cubic Rb2Se by r2SCAN's bands and phonons, by Fröhlich's formula => dimensionless Fröhlich carrier–phonon coupling (greater of αe and αh, r²SCAN phonons) 8.8
BaYCuSe3 in Cmcm by r2SCAN's bands and phonons, by Fröhlich's formula => dimensionless Fröhlich carrier–phonon coupling (greater of αe and αh, r²SCAN phonons) 1.7
CuReO4 in Cmcm by r2SCAN's bands and phonons, by Fröhlich's formula => dimensionless Fröhlich carrier–phonon coupling (greater of αe and αh, r²SCAN phonons) 1.1
monticellite (CaMgSiO4) by r2SCAN's bands and phonons, by Fröhlich's formula => dimensionless Fröhlich carrier–phonon coupling (greater of αe and αh, r²SCAN phonons) 7.3